antipolar orthorhombic (Pbca) HfO2 with Ca on 3.12% of the cation sites and compensating vacancies on 1.56% of the O sites, clamped to the polar phase's (111) plane at -1% biaxial strain, in its own lowest orientation, one quasi-random Hf31CaO63 cell by r2SCAN+rVV10 (remark: not checked against measurements) => total energy difference with respect to the Pca2_1 ferroelectric film -21.1 meV per formula unit
P21/c HfO2 with 6.25% of the cations replaced by Al, charge-balanced by O vacancies at 1.56% site concentration, epitaxially strained to the (111) plane of the polar phase at 0% biaxial strain, in its own lowest-energy orientation, single Hf30Al2O63 SQS by DFT-r2SCAN (remark: not checked against measurements; the monoclinic phase is strongly distorted) => total energy difference with respect to the Pca2_1 ferroelectric film -0.9 meV per formula unit
antipolar orthorhombic (Pbca) ZrO2 with Al on 6.25% of the cation sites and compensating vacancies on 1.56% of the O sites, clamped to the polar phase's (001) plane at -3% biaxial strain, in its own lowest orientation, one quasi-random Zr30Al2O63 cell by HSE06 on r2SCAN+rVV10 geometries (remark: not checked against measurements) => total energy difference with respect to the Pca2_1 ferroelectric film -46.4 meV per formula unit
antipolar orthorhombic (Pbca) HfO2 with Sr on 3.12% of the cation sites and compensating vacancies on 1.56% of the O sites, clamped to the polar phase's (111) plane at +2% biaxial strain, in its own lowest orientation, one quasi-random Hf31SrO63 cell by r2SCAN+rVV10 (remark: not checked against measurements) => total energy difference with respect to the Pca2_1 ferroelectric film -9.4 meV per formula unit